the Ta8BiLa7O8N16(121) surface (Fmm2) was studied in r²SCAN, where its γ_surf equals 1.46 J/m².

The (001) surface of TlHoTe4 (P4/nbm) was studied in r2SCAN+rVV10, where its γ_surf equals 0.29 J/m².

Within r²SCAN, the (110) surface of V8NH2 (C2/m) (remark: perhaps lowered by a distortion) is found to have a γ_surf of 2.65 J/m².

the Cd2Si2SbAs3(101) surface (C2) was studied in r2SCAN+rVV10, where its γ_surf equals 0.73 J/m².